Calculated properties

We ran r2SCAN meta-GGA on Ir at the Σ19 (116)[1-10] symmetric tilt grain boundary in bcc Mo (substitutional at the most compressed Mo site, one solute per 0.61 nm²) (remark: this method missed its lab check) and found that its segregation energy from a substitutional site in bulk Mo (negative if bound) is -1.42 eV.